Computed values

GGA-PBEsol gives ordered Hf0.5Zr0.5O2 [Pmmn] a volume of 10.9 Å³/atom. PBE0@PBE gives a 2D sheet of ordered GaSe0.5S0.5 [R3m] (3L) a theoretical smallest direct gap of 2.786 eV. r²SCAN gives Zr3TiO8 [I-42m] an energy of mixing from ZrO2 and TiO2 in the P42/nmc structure of -28.59 meV/atom. rigid-ion Morse (force field) gives Mn1 Ni1 O4 Ti1 [Imma] (remark: not the ground state) a transverse speed of sound in a polycrystal of 3.869 km/s and an elastic Debye temperature of 575.6 K. HSE gives Al4 Bi2 La1 O12 Sc1 [P-42m] a theoretical band gap of 3.71 eV. GGA-PBE gives the (001) surface plane of ordered Hf0.5Ti0.5O2 [P2/c] (5.1-Å-thick slab) a surface energy of 1.02 J/m2. GGA-PBE predicts that ordered Hf0.25Ti0.75Si [Pm] has a density of states within about 0.4 eV of the Fermi level of 0.399 states/eV per atom. PBE+D3(BJ) gives neutral V(Sb) in ordered AlSb0.5As0.5 [P-4m2] (periodic cell with 32 atoms) a theoretical widest gap near the Fermi level of 0.493 eV and a theoretical gap between filled and empty levels of 0.000 eV. r2SCAN+D4 gives a sheet of BiSbTe3 [P2/m] (1 layer) a theoretical band gap of 1.09 eV. GGA-PBEsol gives WMoSi4 [P2] a lattice constant a of 4.579 Å, a lattice constant b of 6.587 Å and a lattice constant c of 7.926 Å. GGA-PBE predicts that neutral V(Si) in ordered Sn0.5Si0.5O2 [P-421m] (periodic cell with 24 atoms) has a mean outward shift of the defect site's first shell of neighbours of 0.148 Å and a largest shift of a host atom of 0.208 Å. r²SCAN predicts that neutral V(Mo) in ordered W0.5Mo0.5O2 [P-6m2] (periodic cell with 24 atoms) (remark: doubtful) has a net spin moment of the cell of 0.125 μB and a largest spin moment on one atom of 0.020 μB.